{"formula": "MgPbSi2O6", "sg": "C2/c", "xc": "DFT (r2SCAN)", "shear modulus μ [GPa]": 64, "Young's modulus (Y) [GPa]": 164}
{"formula": "Mg4Zr7N11", "sg": "C2/m", "xc": "r2SCAN+rVV10", "shear modulus μ [GPa]": 160, "Young's modulus (Y) [GPa]": 388}